Hf in place of Ni at the interface of NiSi(101) on Si(111), 1.95×10¹⁴ per cm²; HSE (remark: another sort of site lies lower; a lone dopant may differ; an idealized interface; the same calculation in r2SCAN failed its lab check); energy for Ni-site substitution in the second NiSi atomic layer with respect to the main interfacial site: 0.00 eV; substitutional impurity energy on the nickel site in the bulk region of NiSi, referenced to the principal interface site: 2.31 eV
ScSi(010)/Si(001) interface with B substituted for Si, incorporated dose: 1.69x10^14 at/cm2; r²SCAN (remark: another sort of site lies lower; a nearly equal site gives another shift; a lone dopant may differ; an idealized interface; this method failed its lab check); ΔE vs. main interface site (Si site, Si interior): 1.01 eV; energy change on moving the dopant from the main interface site to the Si lattice site in the seventh atomic layer on the Si side: 0.66 eV; energy at the substitutional site in the third Si atomic layer relative to the main interface site: 0.10 eV; energy for Si-site substitution in the second atomic layer of Si with respect to the main interfacial site: 0.00 eV; energy difference ΔE for Si-site substitution in the first Si atomic layer, measured from the main interface site: 0.84 eV; E(interstitial in ScSi bulk) − E(main interface site): 1.22 eV
Be substituting for Ga at the Pd(001)/GaAs(001) interface, incorporated dose: 1.56x10^14 at/cm2; r²SCAN (remark: a nearly equal site gives another shift; a lone dopant may differ; an idealized interface; this method failed its lab check on Si and Ge); substitutional impurity energy on the gallium site in the bulk region of GaAs, referenced to the principal interface site: 0.46 eV; energy for Ga-site substitution in the seventh GaAs atomic plane with respect to the main interfacial site: 0.33 eV; energy difference (Ga site in the 3rd atomic plane of GaAs minus main interface site): 0.00 eV; energy with respect to the main interfacial site when replacing gallium in the first atomic layer of GaAs: 0.00 eV
La substituting for Ti at the interface between Ti₃SiC₂(0001) and 4H-SiC(0001), incorporated dose: 3.05x10^14 at/cm2; HSE (remark: a lone dopant may differ; an idealized interface; the same calculation in r2SCAN failed its lab check on Si and Ge); energy with respect to the main interfacial site when replacing titanium in the first atomic layer of Ti₃SiC₂: 0.00 eV; substitutional impurity energy on the titanium site in the bulk region of Ti₃SiC₂, referenced to the principal interface site: -0.46 eV
Se substituting for As at the Pd(001)/GaAs(001) interface, incorporated dose: 1.56x10^14 at/cm2; HSE (remark: a lone dopant may differ; an idealized interface; the same calculation in r2SCAN failed its lab check on Si and Ge); substitutional impurity energy on the arsenic site in the bulk region of GaAs, referenced to the principal interface site: 1.13 eV; site energy w.r.t. the main interface site (substituting for As, 4th GaAs atomic layer): 0.37 eV; energy for As-site substitution in the second GaAs atomic layer with respect to the main interfacial site: 0.00 eV
interstitial Na atom at the Si₀.₅Ge₀.₅-on-Ge(001) interface, incorporated dose: 1.55x10^14 at/cm2; r²SCAN (remark: the alloy is an ordered stand-in); E_rel of an interstitial in bulk Ge vs. the main interface site: 0.06 eV; interfacial interstitial energy relative to the main interface site: 0.00 eV; E(interstitial in Si₀.₅Ge₀.₅ bulk) − E(main interface site): 0.03 eV
C49-TiSi₂(131)/Si(111) interface with Al substituted for Si, incorporated dose: 1.3x10^14 at/cm2; r²SCAN (remark: an idealized interface; this method failed its lab check); ΔE vs. main interface site (Si site, Si interior): 1.25 eV; substitutional dopant energy in the sixth silicon atomic layer from the interface, referenced to the primary interface site: 1.20 eV; energy at the substitutional site in the third Si atomic layer relative to the main interface site: 0.89 eV; energy difference ΔE for Si-site substitution in the first Si atomic layer, measured from the main interface site: 0.42 eV; E(X_Si, first atomic layer of C49-TiSi₂) − E(X, main interface site): 0.00 eV; site energy of the impurity at a bulk Si lattice site in C49-TiSi₂ with respect to the main interface site: 0.13 eV
substitutional S on the Si site at the C54-TiSi₂(111)/Si(001) interface, incorporated dose: 1.12x10^14 at/cm2; r²SCAN (remark: a lone dopant may differ; an idealized interface; this method failed its lab check); ΔE vs. main interface site (Si site, Si interior): 1.83 eV; energy change on moving the dopant from the main interface site to the Si lattice site in the seventh atomic layer on the Si side: 2.13 eV; energy at the substitutional site in the third Si atomic layer relative to the main interface site: 0.68 eV; interfacial interstitial energy relative to the main interface site: 0.03 eV; energy difference ΔE for Si-site substitution in the first Si atomic layer, measured from the main interface site: 0.06 eV; site preference energy relative to the main interface site, Si-substitutional, first atomic layer of C54-TiSi₂: 0.09 eV